Calculated properties

kiddcreekite (Cu₆SnWS₈)
functional: r²SCAN
formation enthalpy: -0.35 eV atom⁻¹

YAsTe (No. 62)
functional: r²SCAN
formation enthalpy: -1.36 eV atom⁻¹